tetragonal AgAuIn<sub>2</sub>Se<sub>4</sub> (I-4) was studied in PBEsol (remark: without LO-TO splitting), where its highest-frequency Γ mode without LO–TO splitting equals 202 cm-1.
cubic Zr<sub>4</sub>N (Pm-3m) was studied in LDA, where its V/N equals 17.9 Å^3/atom.